Calculations on a substitutional Zn atom in hcp aluminum (1 in 48) with GGA-PBEsol yield a DOS within ~0.4 eV of EF of 0.433 states/eV per atom. Calculations on a Pt atom occupying an Ag lattice site in Au-Ag-Zn compound Au6Ag2Zn3 (#12) (1 in 6) with r²SCAN (remark: doubtful) yield a DOS within ~0.4 eV of EF of 0.255 states/eV per atom. Calculations on Pt2S2SeTe (#156) with r2SCAN+rVV10 yield a DOS within ~0.4 eV of EF of 0.211 states/eV per atom. Calculations on In substituting for Ag (next to 10 Ag and 2 Au) in Au2Ag7 (P-31m) (1 in 21) with HSE (remark: doubtful) yield a DOS within ~0.4 eV of EF of 0.282 states/eV per atom. Calculations on an Y atom occupying a Ba lattice site in Ba-Zn-Al compound Ba2ZnAl7 (#115) (1 in 8) with LDA yield a DOS within ~0.4 eV of EF of 0.300 states/eV per atom. Calculations on a neutral vacant Zn site (next to 6 Cu, 2 Pd and 4 Zn) in Pd-Cu-Zn compound PdCu5Zn6 (#65) (36-atom cell) with r²SCAN yield a DOS within ~0.4 eV of EF of 0.285 states/eV per atom. Calculations on Pt substituting for Co (site 2 of 3) in Co3Cu4Al (P3m1) (8.33% Pt) with TASK yield a DOS within ~0.4 eV of EF of 0.508 states/eV per atom, a spin polarization P close to the Fermi level of -52.90 %, a net spin magnetisation per cell of 21.11 μB and a max. atomic spin moment ms of 1.969 μB. Calculations on VNiP (P-62m) with SCAN+rVV10 yield a DOS within ~0.4 eV of EF of 0.832 states/eV per atom. Calculations on a Cu atom occupying an Al lattice site (next to 1 C and 3 N) in Al8C3N4 (#166) (1 in 24) with r²SCAN yield a DOS within ~0.4 eV of EF of 0.163 states/eV per atom, a spin polarization P close to the Fermi level of -23.53 %, a net spin magnetisation per cell of 1.505 μB and a max. atomic spin moment ms of 0.469 μB. Calculations on ScGe3 (P63/mmc) with GGA-PBEsol yield a DOS within ~0.4 eV of EF of 0.469 states/eV per atom. Calculations on a Pt atom occupying a Cu lattice site in L12 AuCu3 (#221) (1 in 24) with HSE yield a DOS within ~0.4 eV of EF of 0.220 states/eV per atom. Calculations on palladium monotelluride (#166) with optB86b-vdW yield a DOS within ~0.4 eV of EF of 0.514 states/eV per atom. With r2SCAN+SOC, we obtain for a Sc atom occupying a La lattice site in rhombohedral perovskite LaCuO3 (1 in 8) a DOS within ~0.4 eV of EF of 0.256 states/eV per atom. With r2SCAN+SOC, we obtain for PtAu7 (Fm-3m) a DOS within ~0.4 eV of EF of 0.285 states/eV per atom. With GGA-PBEsol, we obtain for Zn substituting for Ca in CaCu2O3 (Pmmn) (1 in 8) a DOS within ~0.4 eV of EF of 0.282 states/eV per atom. Calculations on neutral Y on the Ga site (8-fold site) in Y-Pt-In-Ga compound Y2Pt4InGa3 (#115) (30-atom cell) with GGA-PBEsol yield a DOS within ~0.4 eV of EF of 0.493 states/eV per atom.